Computed values

According to rev-vdW-DF2 on r²SCAN+rVV10 geometries, an isolated HF molecule on free-standing 1L h-BN with an 16-atom pyrene-type pore whose 10 rim atoms are each bonded to one H (the relaxed defect's two sides differ, and one is called the upper) (remark: r2SCAN+rVV10 missed its lab check on the few such cases measured) has an adsorption energy (in its physisorption well on the way out below, negative if bound) of -0.295 eV and an adsorption energy (in its physisorption well on the upper side on the way in, negative if bound) of -0.238 eV. At the RPBE on rescaled rev-vdW-DF2 geometries level, atomic N on the Al-terminated γ-TiAl(110) surface (indices of the four-atom cell, 1.5 N atoms/nm², most stable site) (remark: the same calculation in rev-vdW-DF2 missed its lab check on pure metals) shows an adsorption energy (N taken from gaseous NH3 minus 3/2 H2, negative if exothermic) of -0.73 eV. At the RPBE on rescaled rev-vdW-DF2 geometries level, C adsorbed on Ni/Si-terminated NiSi(010) (axes b < a < c, 1.7 C atoms/nm², most stable site) (remark: the same calculation in rev-vdW-DF2 missed its lab check on pure metals) shows an adsorption energy (C taken from gaseous CH4 minus 2 H2, negative if exothermic) of 2.08 eV. According to BEEF-vdW on rescaled rev-vdW-DF2 geometries, the chlorine atom adsorbed on the (101̄1) surface of ruthenium (1.5 Cl atoms/nm², most stable site) (remark: the same calculation in rev-vdW-DF2 missed its lab check on pure metals) has an adsorption energy (Cl taken from gaseous HCl minus ½ H2, negative if exothermic) of -1.61 eV. According to r²SCAN+rVV10 on rescaled rev-vdW-DF2 geometries, the sulfur atom adsorbed on the (0001) surface of titanium (1.9 S atoms/nm², most stable site) (remark: the same calculation in rev-vdW-DF2 missed its lab check on pure metals; magnetic, but relaxed without spin) has an adsorption energy (S taken from gaseous H2S minus H2, negative if exothermic) of -3.73 eV.